Calculated properties

Within r2SCAN with HSE06 band edges, Al on Si's site in Ca4Al2Si2O11 [C2] (remark: further charges may be stable) is found to have a lower bound on the Huang Rhys factor (electron capture at charge 0) of 19.6. Within r2SCAN with HSE06 band edges, silicon substituting for vanadium (Si_V) in AgMgVO₄ [Pnma, #62] (remark: further charges may be stable) is found to have a lower bound on the Huang Rhys factor (electron capture at charge 0) of 11.3.